DFT results

[transition-state theory on HSE06-D3(BJ)//r2SCAN+rVV10] amorphous SiO2 with 4.1 OH per nm², (2,4-dimethylpentadienyl)(ethylcyclopentadienyl)ruthenium adsorbed, 1.45 nm² cell, gas at 10 Pa (remark: not checked against measurements; one patch of a glass that a learned potential made; the slab has a lower form): log10 of the fractional coverage of physisorbed or chemisorbed intact molecules in equilibrium with the gas at 250 °C, not counting reactions = -2.4